Calculated properties

With PBEsol, we obtain for Th4As3P [Im-3m] (remark: doubtful: the cell and its end members may not have kept one structure) an excess enthalpy over a mechanical mixture of Pm3̄m ThP and Pm3̄m ThAs of 8.889 meV atom⁻¹.